* H-terminated Ge(001)-(2×1), reaction SiH2Cl2(g) + H* → SiH2Cl* + HCl(g) (exchange with a surface group; the two bonds swap partners) at a surface Ge atom, 2.56 nm² surface cell: r2SCAN+rVV10 zero-point correction to the activation barrier (from the adsorbed state) -0.08 eV, zero-point correction to the transition-state energy (relative to the separated reactants) -0.06 eV, zero-point correction to the adsorption energy before reaction 0.02 eV, zero-point correction to the reaction energy (from the separated reactants to the separated products) -0.05 eV
* hydroxylated α-Al2O3(0001), with 15.3 bridging OH per nm², Ru atom (in C5H5Ru; bonded to 5 C, and to 3 O of the surface) of the adsorbed product of the step O-H* + RuCp2 → O-Ru(C5H5)* + CpH, coverage 0.73 per nm²: HSE06 ΔSCF on r2SCAN+rVV10 geometries (remark: its lab check passed, but had no case like this; its calibration, in a metal, may not carry over; the product may have lower forms; less sure for a transition metal in a compound) core-level Ru 3d5/2 binding energy (from the vacuum level of the adsorbate-free surface, calibrated to one measured line) 284.58 eV
* amorphous In-Ga-Zn-O (In:Ga:Zn = 1:1:2), O atom (bonded to 1 In and 3 Zn at 1.91 to 2.25 Å), defect-free, melt-quenched sample 6: LAK on r2SCAN geometries (remark: such values missed their lab check; a learned potential made the glass) quadrupole coupling C_Q of ¹⁷O 2.72 MHz
* Ru(dmbd)(CO)3 adsorbed on Al-terminated RuAl(100) precovered with 4.3 C2H5 per nm², 1.61 nm² cell, dmbd: 2,3-dimethylbutadiene: r2SCAN+rVV10//rev-vdW-DF2 (remark: the same calculation in rev-vdW-DF2 missed its lab check on clean surfaces) adsorption energy (negative if bound) -0.65 eV
* low-density amorphous structure of InGaZnO4 at 5.53 grams per cubic centimetre, O atom (bonded to 1 In and 3 Zn at 1.88 to 2.12 Å), defect-free, melt-quenched sample 2: r2SCAN with semicore states (remark: such values missed their lab check; a learned potential made the glass) quadrupole coupling C_Q of ¹⁷O -1.45 MHz
* O* on hcp Ru(10-10), one adsorbate per cell, termination with d₁₂ = 0.78 Å as cut, surface area per cell 92 Å²: r²SCAN (remark: not checked against measurements) fraction of reflected electrons that keep their in-plane wavevector 0.73, fraction of electrons reflected into another band 0.56
* a free-standing (110) film of 10 cation layers cut from rock salt (Fm-3m) MgO, 2×2 cell, with 2 × (O replaced by 2 F) on each face per 50 Å² cell: r2SCAN on r2SCAN+rVV10 geometries (remark: not checked against measurements) surface energy (mean of both faces, relative to the crystal and free HF and H2O at 0 K) 0.06 J/m², energy relative to the bulk rock salt (Fm-3m) phase and free HF and H2O at 0 K 9.8 meV per cation, energy change from the bare film (per O replaced by 2 F, taking up HF and giving off H2O, negative if favorable) -3.799 eV, magnitude of the difference between its faces' vacuum levels 0.00 eV
* ScRe2 (P63/mmc), r2SCAN structure: r2SCAN+SOC + Boltzmann transport with a constant mean free path (remark: the same calculation in r2SCAN missed its lab check; the mean Hall coefficient's sign depends on the scattering that is assumed) ordinary weak-field Hall coefficient at 295 K (negative if electron-like) (field along a) -0.087 ×10⁻¹⁰ m³/C, ordinary weak-field Hall coefficient at 295 K (negative if electron-like) (field along c) 2.10 ×10⁻¹⁰ m³/C, ordinary weak-field Hall coefficient at 295 K (negative if electron-like) (averaged over directions) 0.642 ×10⁻¹⁰ m³/C